Calculated properties

HF + CF₃COOH (T = 210 °C, p = 15000 Pa) was studied in B3LYP-D3(BJ) saddle energies with OrbMol vibrations in Eyring rates (remark: the pressure is the additive's, beside 1,000 Pa of HF), where its ratio of additive-assisted to total nitride etch rate equals 1 and its base-10 logarithm of the selectivity for nitride equals 5.82.